Calculations on the CuGeSc (10-10) surface (P-62m) (t_film = 11.1 Å) with r2SCAN+SOC (remark: doubtful: it includes the strain energy of another functional's geometry) yield a surface energy of 1.78 J/m².
Calculations on the Cl6NaTl2Y (11-20) surface (R-3) (t_film = 15.0 Å) with r2SCAN meta-GGA yield a surface energy of 0.29 J/m².
Calculations on the Al2Ba3GeSi (100) surface (Imm2) (t_film = 10.7 Å) with HSE06 hybrid DFT (remark: doubtful: it includes the strain energy of another functional's geometry) yield a surface energy of 0.83 J/m².
Calculations on the (100) surface of WCo3 (I4/mmm) (3.6 Å film) with r2SCAN meta-GGA (remark: doubtful) yield a surface energy of 2.86 J/m².
Calculations on the (111) surface of Mg2Si (Fm-3m) (11.0 Å film) with r2SCAN meta-GGA yield a surface energy of 0.68 J/m².
With PET-OMat-S (machine-learned potential), we obtain for the LaNiSi2 (11-20) surface (R-3m) (t_film = 3.9 Å) a surface energy of 1.24 J/m².
With DFT (PBEsol), we obtain for the Bi2PdSn3Sr3 (10-10) surface (P-62m) (t_film = 14.1 Å) a surface energy of 0.46 J/m².
With HSE06 hybrid DFT, we obtain for the (101) surface of Co4PdAl5 (P4/mmm) (5.5 Å film) (remark: doubtful: it includes the strain energy of another functional's geometry) a surface energy of 1.69 J/m².
With HSE06 hybrid DFT, we obtain for the AlCuSeTe (010) surface (Cc) (t_film = 8.2 Å) a surface energy of 0.38 J/m².
With HSE06 hybrid DFT, we obtain for the (010) surface of Mg8Au3Sn2 (Cmmm) (20.5 Å film) (remark: doubtful: it includes the strain energy of another functional's geometry) a surface energy of 0.85 J/m².
Calculations on the (110) surface of TaRuO4 (I41md) (4.8 Å film) with HSE06 hybrid DFT (remark: doubtful: it includes the strain energy of another functional's geometry) yield a surface energy of 1.42 J/m².
Calculations on the Al2NiPd6 (010) surface (Fmmm) (t_film = 10.3 Å) with HSE06 hybrid DFT (remark: doubtful: it includes the strain energy of another functional's geometry) yield a surface energy of 1.33 J/m².
With r2SCAN meta-GGA, we obtain for the Ag6BaSr2 (10-10) surface (P6/mmm) (t_film = 14.2 Å) a surface energy of 0.72 J/m².
With HSE06 hybrid DFT, we obtain for the NiAs-type baria (11-20) surface (t_film = 11.2 Å) a surface energy of 0.58 J/m².
With DFT (PBEsol), we obtain for the Cd2Te3Zn (100) surface (C2) (t_film = 20.2 Å) a surface energy of 0.29 J/m².
Calculations on the NiPtSb4 (110) surface (P2/m) (t_film = 9.5 Å) with HSE06 hybrid DFT (remark: doubtful: it includes the strain energy of another functional's geometry) yield a surface energy of 0.66 J/m².
With DFT (PBEsol), we obtain for the As3Bi (0001) surface (R-3m) (t_film = 7.3 Å) a surface energy of 0.24 J/m².
Calculations on the Ge4ScTi (010) surface (Amm2) (t_film = 7.5 Å) with MACE-MPA-0 (machine-learned potential) yield a surface energy of 1.40 J/m².
With DFT-LDA, we obtain for the Al3CuRu2 (010) surface (Cmmm) (t_film = 18.7 Å) (remark: doubtful: it includes the strain energy of another functional's geometry) a surface energy of 2.32 J/m².
With BEEF-vdW, we obtain for the (001) surface of AgS2 (Pa-3) (9.2 Å film) (remark: doubtful: it includes the strain energy of another functional's geometry) a surface energy of 0.28 J/m².
With DFT (PBEsol), we obtain for the (010) surface of Hf2Co2Zn (Immm) (10.3 Å film) a surface energy of 2.31 J/m².
With DFT (PBEsol), we obtain for the GaNiZr4 (101) surface (P4/mcc) (t_film = 4.1 Å) a surface energy of 1.86 J/m².
Calculations on the Ga2InSn (100) surface (P4/nmm) (t_film = 7.4 Å) with HSE06 hybrid DFT (remark: doubtful: it includes the strain energy of another functional's geometry) yield a surface energy of 0.30 J/m².
Calculations on the GeSb2Zr6 (10-10) surface (P-62m) (t_film = 19.5 Å) with r2SCAN+SOC (remark: doubtful: it includes the strain energy of another functional's geometry) yield a surface energy of 1.57 J/m².